Computed values

According to DFT (r2SCAN), TaNb2B6 [P6/mmm] has a density of states at the Fermi energy including spin-orbit interaction of 0.35 per eV per atom and a binding energy per atom relative to free atoms (SOC included) of 7.10 eV per atom.
At the r²SCAN+rVV10 level, Sr5Cd2Sb5F [Cmcm] shows a density of states at the Fermi energy including spin-orbit interaction of 0.08 per eV per atom.
At the DFT (r2SCAN) level, Ti4InSnC2 [P-6m2, #187] shows a density of states at the Fermi energy including spin-orbit interaction of 0.38 per eV per atom.
At the DFT (r2SCAN) level, Ni2IrS4 [Imma, #74] shows a density of states at the Fermi energy including spin-orbit interaction of 0.56 per eV per atom and a binding energy per atom relative to free atoms (SOC included) of 4.39 eV per atom.
According to DFT (r2SCAN), MgPdAu6 [Fmmm, #69] has a density of states at the Fermi energy including spin-orbit interaction of 0.31 per eV per atom.
According to DFT (r2SCAN), Rh2IrGa3 [P4/mmm] has a density of states at the Fermi energy including spin-orbit interaction of 0.29 per eV per atom.
According to DFT (r2SCAN), Ni5Pt7 [C2, #5] has a density of states at the Fermi energy including spin-orbit interaction of 1.11 per eV per atom and a binding energy per atom relative to free atoms (SOC included) of 4.98 eV per atom.
At the DFT (r2SCAN) level, RaAg6Se4 [I4/mmm] shows a density of states at the Fermi energy including spin-orbit interaction of 0.00 per eV per atom.